DFT results

amorphous SiO2 with 4.1 OH per nm², band of the antisymmetric C-H stretch of CH3 bonded to N (the higher in wavenumber of 2 such; 2 modes per cell) at the reacting site before the step O-H* + (O)2Hf(C5H5)(NMe2)* → (O)3Hf(C5H5)* + HNMe2 (earlier: HfCp(NMe2)3 binds at O-H and loses NMe2 as HNMe2, then the grafted group loses NMe2 as HNMe2 to another O-H), 1.5 nm² cell | rev-vdW-DF2 (remark: not checked against measurements; one small patch, and a learned potential made the glass) | integrated IR absorption intensity per cell, polarised along the surface normal 0.7 km/mol
amorphous InGaZnO₄ with 6.9 OH/nm², band of the Ga-O stretch of O bonded to Ga and Mo (mixed with the Mo-O stretch of O bonded to Ga and Mo; one mode per cell) at the reacting site before the step O-H* + O-MoO2Cl* → (O)2MoO2* + HCl (earlier: MoO2Cl2 binds at O-H and loses Cl as HCl), 1.2 nm² cell | PBEsol (remark: not checked against measurements; one small patch, and a learned potential made the glass; less sure, as it couples to atoms that were held) | integrated IR absorption intensity per cell, polarised along the surface normal 4.1 km/mol
β-phase Si₃N₄ (0001) surface with areal densities of 6.0 NH₂/nm² and 6.0 NH/nm², band of the N-H stretch of NH bonded to Hf and Si (one mode per cell) at the reacting site after the step N-H* + N-HfCl3* → (N)2HfCl2* + HCl (earlier: HfCl4 binds at N-H and loses Cl as HCl), 1.5 nm² cell | PBEsol (remark: not checked against measurements; another conformer than in r2SCAN+rVV10; the product may have lower forms) | integrated IR absorption intensity per cell, polarised along the surface normal 1.0 km/mol
H-covered Si(001)-2×1, band of the antisymmetric stretch of H bonded to two Si (one mode per cell) at the reacting site after the step H* + H* → H2(g) (with both atoms from the first of two neighbouring top atoms that aren't dimerised (SiH-H and SiH-H); each site atom also has an outer H), 2.4 nm² cell | r2SCAN+rVV10 (remark: not checked against measurements; the product may have lower forms) | integrated IR absorption intensity per cell, polarised along the surface normal 7.1 km/mol